Simulation summary

Compound	Functional	Remark	Segregation energy from the energetically most favorable site in bulk ruthenium (negative if exothermic) [eV]
Mo diffusion along the (11-23)[1-100] symmetric tilt grain boundary in hcp Ru	r2SCAN	this method missed its lab check	-0.34